{"compound": "V4CrNi3", "space_group": "P4/mmm", "method": "DFT (r2SCAN)", "density of states within about 0.2 eV of the Fermi level [states/eV per atom]": 1.363}
{"compound": "ScHfCu4Ga2", "space_group": "P4/mmm", "method": "DFT-LDA", "remark": "doubtful: it relaxed to a cell whose proportions differ from the given one's by over 8%", "density of states within about 0.2 eV of the Fermi level [states/eV per atom]": 0.568}
{"compound": "Hf3 O8 Zr1", "space_group": "I-42m", "system": "-2% (001) biaxial strain", "method": "DFT (r2SCAN)", "strain normal to the (001) plane [%]": 1.016}
{"compound": "CH4", "space_group": "I-43m", "system": "at 1 GPa", "method": "rVV10", "remark": "doubtful: two programs disagree under rVV10", "hole mass (harmonic mean over directions) [m_e]": 1.594}
{"compound": "Hg5 S2 Te4 Zn1", "space_group": "P3m1", "system": "in the Cd5ZnS2Te4 lattice", "method": "DFT (PBEsol)", "shear modulus (Hill average) [GPa]": 14.39, "Young's modulus (Hill average) [GPa]": 39.43, "elastic constant C11 [GPa]": 73.32, "elastic constant C12 [GPa]": 38.82, "elastic constant C13 [GPa]": 36.72, "elastic constant C33 [GPa]": 85.34}
{"compound": "Al1 Ca2 Cu3 Ga4", "space_group": "P-4m2", "method": "DFT (r2SCAN)", "energy of formation [eV/atom]": -0.38}
{"compound": "kesterite Ag2ZnSiS4", "system": "-3% (001) biaxial strain", "method": "DFT (PBEsol)", "mean electron mass [m_e]": 0.19}
{"compound": "Hf4Ru3Co", "space_group": "Pmmm", "system": "+1% biaxial strain in the (001) plane", "method": "PBEsol+SOC", "net moment [μB/atom]": 0.07}
{"compound": "Br3 Cl4 Cs4 Ge2 I1", "space_group": "Amm2", "method": "DFT (PBEsol)", "computed band gap [eV]": 1.45}
{"compound": "Bi2 O2 S1", "space_group": "Pnnm", "system": "+1% (100) biaxial strain", "method": "rSCAN", "remark": "doubtful", "hole mass (harmonic mean over directions) [m_e]": 0.874}
{"compound": "Ag2 Nb5", "space_group": "I4/mmm", "system": "-1.2% (110) biaxial strain", "method": "DFT (r2SCAN)", "computed band gap [eV]": 0.00}
{"compound": "TaVNi8", "space_group": "Pmmm", "method": "SevenNet-l3i5 (machine-learned potential)", "lowest optical phonon at the zone centre (negative if imaginary) [cm⁻¹]": 37.23}
{"compound": "Ni2 Pd1 Ti1", "space_group": "P4/mmm", "method": "r²SCAN+SOC", "density of states within about 0.2 eV of the Fermi level [states/eV per atom]": 0.464}
{"compound": "antiperovskite Ca3SnO", "space_group": "Pm-3m", "system": "+1.5% biaxial strain in the (110) plane", "method": "GW (G0W0@r²SCAN)", "computed band gap [eV]": 0.77}
{"compound": "Ge1 Si1 Ta4 V6", "space_group": "P-3m1", "system": "+1% (0001) biaxial strain", "method": "DFT (PBEsol)", "volume [Å³/atom]": 14.6}
{"compound": "N7 Ru3 Ti2 Zr2", "space_group": "R3m", "system": "-0.5% (0001) biaxial strain", "method": "PET-MAD-S 1.6 (machine-learned potential)", "volume [Å³/atom]": 10.2}
{"compound": "C3 Ge1 Si4", "space_group": "Pm", "method": "DFT (PBEsol)", "shortest distance from Ge to its first shell of neighbours [Å]": 2.250, "longest distance from Ge to its first shell of neighbours [Å]": 2.282}
{"compound": "Ge1 Se1 Sn2 Te2", "space_group": "P3m1", "system": "-2% (0001) biaxial strain", "method": "DFT (r2SCAN)", "computed smallest direct gap [eV]": 0.490}
{"compound": "As2 Ca1 Co2", "space_group": "I4/mmm", "method": "hybrid DFT (HSE06)", "energy of formation [eV/atom]": -0.54}
{"compound": "Ni1 S3 Sr1", "space_group": "P63/mmc", "method": "OFR2", "volume [Å³/atom]": 19.6}
{"compound": "Fe1 Ga1 Ir1 Ni1", "space_group": "F-43m", "method": "hybrid DFT (HSE06)", "remark": "doubtful", "energy of formation [eV/atom]": -0.43}
{"compound": "Mo4Pt5Pd", "space_group": "P4/mmm", "method": "DFT (r2SCAN)", "volume [Å³/atom]": 15.1}
{"compound": "B2 O6 Pb1 Zr1", "space_group": "R-3", "system": "under an applied pressure of 8 GPa", "method": "DD-r²SCANH", "computed band gap [eV]": 6.15}
{"compound": "B2 C8 Hg1 N8", "space_group": "P-3m1", "system": "under an applied pressure of 0.5 GPa", "method": "HSE06+D3", "remark": "doubtful", "hole mass (harmonic mean over directions) [m_e]": 3.061}